Calculated properties

Within DD-PBE0, oxygen vacancy in amorphous In–Ga–Zn–O (In:Ga:Zn = 5:1:3) (sample average, E<sub>F</sub> set to the CBM, μ = ½E(O<sub>2</sub>)) (remark: a learned potential made the glass; not checked against measurements) is found to have a formation plus migration energy for long-range diffusion, from the lowest-energy site, charge state +2 of 3.50 eV.
amorphous indium zinc oxide (In:Zn = 1:5 in atomic ratio) with interstitial hydrogen (simulation cell of 150 atoms, sample ID 1, Fermi level at the conduction band bottom, energies vs. ½H<sub>2</sub>) was studied in HSE06 (relaxed in HSE06) (remark: a learned potential made the glass; the activation energy is too high, to judge by measurements), where its formation plus migration energy for long-range diffusion, from the lowest-energy site, charge state +1 equals 0.14 eV.
amorphous indium gallium oxide (In:Ga = 1:5 in atomic ratio) with interstitial hydrogen (simulation cell of 180 atoms, sample ID 5, Fermi level at the conduction band bottom, energies vs. ½H<sub>2</sub>) was studied in DD-PBE0 (remark: a learned potential made the glass; the activation energy is too high, to judge by measurements), where its formation plus migration energy for long-range diffusion, from the lowest-energy site, charge state +1 equals 1.39 eV.
Within DD-PBE0, interstitial H in amorphous InGaZnO4 of low density (5.53 g/cm³) (168-atom sample no. 4, Fermi level at the conduction band minimum, against ½H2) (remark: a learned potential made the glass; the activation energy is too high, to judge by measurements; corrected for the glass's own relaxation) is found to have a formation plus migration energy for long-range diffusion, from the lowest-energy site, charge state +1 of 0.77 eV.